When CoNiRh4Ga2 (space group No. 123) is calculated with DFT-r2SCAN, the 3d-projected local density of states at the Fermi level per eV per cobalt atom is 1.13, the 3d-projected local density of states at the Fermi level per eV per nickel atom is 0.55, the 4d-projected local density of states at the Fermi level per eV per rhodium atom is 0.25, the 4s-projected local density of states at the Fermi level per eV per gallium atom is 0.022 and the 4p-projected local density of states at the Fermi level per eV per gallium atom is 0.094.

When ZrCo4Ge6 (space group No. 121) is calculated with DFT-r2SCAN, the 4d-projected local density of states at the Fermi level per eV per zirconium atom is 0.80, the 3d-projected local density of states at the Fermi level per eV per cobalt atom is 0.62, the 4s-projected local density of states at the Fermi level per eV per germanium atom is 0.032 and the 4p-projected local density of states at the Fermi level per eV per germanium atom is 0.21.

We ran DFT-r2SCAN on Mn2Si (space group No. 139) and found that its 3d-projected local density of states at the Fermi level per eV per manganese atom is 0.39 and its 3p-projected local density of states at the Fermi level per eV per silicon atom is 0.045.

When YFeIrGe2 (space group I-4m2) is calculated with DFT-r2SCAN, the 4d-projected local density of states at the Fermi level per eV per yttrium atom is 0.58, the 3d-projected local density of states at the Fermi level per eV per iron atom is 1.18, the 5d-projected local density of states at the Fermi level per eV per iridium atom is 0.51, the 4s-projected local density of states at the Fermi level per eV per germanium atom is 0.021 and the 4p-projected local density of states at the Fermi level per eV per germanium atom is 0.18.

When PdAl5 (space group No. 140) is calculated with DFT-r2SCAN, the 4d-projected local density of states at the Fermi level per eV per palladium atom is 0.076 and the 3p-projected local density of states at the Fermi level per eV per aluminum atom is 0.14.

When Ag4Au4Bi (space group I4/mmm) is calculated with DFT-r2SCAN, the 4d-projected local density of states at the Fermi level per eV per silver atom is 0.048, the 5d-projected local density of states at the Fermi level per eV per gold atom is 0.080, the 6s-projected local density of states at the Fermi level per eV per bismuth atom is 0.051 and the 6p-projected local density of states at the Fermi level per eV per bismuth atom is 0.57.

We ran DFT-r2SCAN on Hf3Nb3Ru10B4 (space group No. 38) and found that its 5d-projected local density of states at the Fermi level per eV per hafnium atom is 0.13, its 4d-projected local density of states at the Fermi level per eV per niobium atom is 0.34, its 4d-projected local density of states at the Fermi level per eV per ruthenium atom is 0.19 and its 2p-projected local density of states at the Fermi level per eV per boron atom is 0.099.

When LaPd10Pt2 (space group No. 69) is calculated with DFT-r2SCAN, the 5d-projected local density of states at the Fermi level per eV per lanthanum atom is 0.21, the 4f-projected local density of states at the Fermi level per eV per lanthanum atom is 0.016, the 4d-projected local density of states at the Fermi level per eV per palladium atom is 1.06 and the 5d-projected local density of states at the Fermi level per eV per platinum atom is 1.40.